{"formula": "Co4GeSi3", "sg": "P21", "case": "+1.5% uniaxial strain along [001], other dimensions held", "xc": "DFT (PBEsol)", "nearest-neighbor distance averaged over all atoms [Å]": 2.318, "d_min(Ge–first shell) [Å]": 2.362, "longest center-to-vertex distance in the Ge coordination polyhedron [Å]": 2.834}
{"formula": "CoRu3Si4", "sg": "Pm", "case": "keeping the CoNi3Si4 lattice", "xc": "DFT (PBE)", "nearest-neighbor distance averaged over all atoms [Å]": 2.289, "average distance from the Ru site to its 10 nearest neighbors [Å]": 2.511}
{"formula": "La2GeSiO7", "sg": "Cm", "case": "keeping the In2GeSiO7 lattice", "xc": "DFT (PBE)", "nearest-neighbor distance averaged over all atoms [Å]": 1.781, "average distance from the La site to its 6 nearest neighbors [Å]": 2.348}
{"formula": "rock-salt HfC", "sg": "Fm-3m", "case": "-2.4% biaxial strain in the (001) plane, other dimensions held", "xc": "DFT (PBE)", "nearest-neighbor distance averaged over all atoms [Å]": 2.268, "d_min(Hf–first shell) [Å]": 2.268, "longest center-to-vertex distance in the Hf coordination polyhedron [Å]": 2.324}